{"compound": "m-HfO2(-111) surface, modified from bare by replacing O with 2 Cl (1.5 nm⁻²)", "system": "recoil ejection of HfCl from the surface, HfCl with its bridging ligands kicked collectively along the outward normal, 6 Hf–O + 1 Hf–Cl + 1 Cl–Hf bonds to the surface, Hf depth 2.49 Å below the top atom, cell area 1.31 nm², 0 K", "method": "RPBE on r²SCAN geometries", "remark": "not checked against measurements", "frozen-geometry removal energy E_rem of neutral HfCl [eV]": 18.70}
{"compound": "initially bare Si(100), with buckled dimers (p(2×2)), then modified (added HBr: 1.7 per nm²)", "system": "recoil ejection of H from the surface, kick along the outward normal to the H atom, which has 1 H-Si bond to the surface and lies 0.64 Å below the highest atom, 1.18 nm² cell at 0 K", "method": "r2SCAN", "remark": "this method missed its lab check on differences between elements' cohesive energies", "unrelaxed removal energy of neutral H (all atoms fixed) [eV]": 3.50}